DFT results

hexagonal Rb3As, (0001) slab, 21.8 Å thick layer | LDA | WF: 2.19 eV
Sb, slab model of the (0001) surface, t ≈ 15 Å, outermost Sb atoms replaced with As | LDA (VWN) (remark: doubtful) | electronic DOS in a window of about ±0.2 eV centered on the Fermi energy: 0.165 states/eV per atom
PdPt3Ge2Si2 (Pm) | GGA-PBE (remark: doubtful: it includes the strain energy of another functional's geometry) | ΔHf: -0.51 eV/atom
HfMoCN (P3), neutral Mo-on-Hf antisite (3-fold site), 36-atom cell | GGA-PBE | electronic DOS in a window of about ±0.4 eV centered on the Fermi energy: 0.280 states/eV per atom
antifluorite Mg2Pb, (110) slab, 19.6 Å thick layer | GGA-PBEsol (remark: doubtful: it includes the strain energy of another functional's geometry) | surface energy: 0.59 J m-2
Ta2TiC3 (I4/mmm), niobium substituting for titanium, 1/5 substitution | GGA-PBEsol | electronic DOS in a window of about ±0.4 eV centered on the Fermi energy: 0.307 states/eV per atom
Y3Ni2PdAl3 (P-6) | r2SCAN+rVV10 | mean atomic volume: 18.5 A^3/atom
Sc2V (P-6m2), (11-20) surface, 9.4 Å film | GGA-PBEsol | WF: 3.78 eV